Relaxed structures from a DFT study of the aqueous oxidation of the Ge-Si bond of GeH(SiH3)2-SiH3 (a cluster model of SiGe) by H2O2 with HCl; 3 further explicit waters, its parts already together, one-step oxidation

They can include metastable forms and fragments. Learned potentials proposed many of the starting structures.

The reactants' complex (1 Cl, 1 Ge, 19 H, 5 O and 3 Si atoms, singlet), relaxed in B3LYP-D4 in a continuum of water:
29
pbc="F F F"
Si 1.953 2.333 -1.259
Ge 0.215 1.354 0.057
Si 0.808 1.365 2.374
Si -1.865 2.487 -0.257
O -0.83 -2.467 -2.103
O -0.005 -1.519 -2.796
Cl -3.334 -1.04 -1.294
O -1.964 -1.643 1.418
O -0.013 -2.879 0.358
O 2.283 -1.793 0.784
H 2.19 3.739 -0.838
H 1.591 2.326 -2.701
H 3.217 1.569 -1.086
H 0.069 -0.117 -0.381
H -0.093 0.454 3.131
H 2.211 0.923 2.579
H 0.659 2.737 2.927
H -1.67 3.918 0.103
H -2.919 1.928 0.624
H -2.311 2.421 -1.671
H -0.754 -2.355 0.863
H 0.341 -0.952 -2.077
H -1.69 -1.966 -1.919
H -2.458 -1.361 0.604
H -1.721 -0.821 1.873
H 0.894 -2.433 0.522
H -0.241 -2.767 -0.62
H 2.427 -1.034 0.195
H 3.011 -2.405 0.59

The products' complex (1 Cl, 1 Ge, 19 H, 5 O and 3 Si atoms, singlet), relaxed in B3LYP-D4 in a continuum of water:
29
pbc="F F F"
Si 1.201 2.478 0.623
Ge 1.749 0.161 0.376
Si 2.649 -0.654 -1.685
Si -0.977 1.029 -2.331
O -0.657 0.058 -1.027
O -2.215 -0.038 1.031
Cl 3.685 0.098 1.615
O -2.016 -2.787 1.191
O -0.397 -2.692 -1.037
O -0.913 1.169 3.161
H 2.044 3.256 -0.319
H -0.229 2.741 0.33
H 1.515 2.897 2.011
H 0.885 -0.827 1.173
H 1.658 -0.622 -2.786
H 3.803 0.21 -2.041
H 3.124 -2.045 -1.483
H -1.157 0.19 -3.54
H 0.173 1.942 -2.546
H -2.205 1.824 -2.081
H -1.283 0.076 -0.224
H -2.183 -1.01 1.203
H -1.201 0.804 4.012
H -1.418 -2.859 0.406
H -1.766 0.384 1.801
H -0.474 -1.716 -1.15
H -0.786 -3.071 -1.84
H -1.491 -3.111 1.938
H -1.119 2.115 3.221

The reactants' complex (1 Cl, 1 Ge, 19 H, 5 O and 3 Si atoms, singlet), relaxed in B3LYP-D4 in a continuum of water:
29
pbc="F F F"
Si -3.046 3.683 1.59
Ge -1.5 1.879 1.294
Si -2.38 0.379 -0.349
Si 0.639 2.785 0.724
O 1.328 -1.271 -2.148
O 1.078 -0.141 -1.301
Cl 1.917 -4.143 0.596
O 1.106 -1.151 1.121
O -0.159 -3.116 -1.482
O 3.43 -2.279 -1.359
H -2.572 4.619 2.645
H -3.188 4.444 0.32
H -4.385 3.17 1.981
H -1.383 1.13 2.642
H -3.857 0.292 -0.192
H -2.088 0.876 -1.718
H -1.822 -0.988 -0.199
H 0.956 3.924 1.625
H 0.618 3.286 -0.675
H 1.717 1.772 0.853
H 0.605 -2.048 -1.885
H 1.102 -0.532 -0.365
H 2.298 -1.68 -1.858
H 1.39 -2.094 1.062
H 1.783 -0.714 1.66
H -0.956 -2.798 -1.024
H 0.396 -3.55 -0.782
H 3.076 -2.959 -0.726
H 3.896 -2.776 -2.052
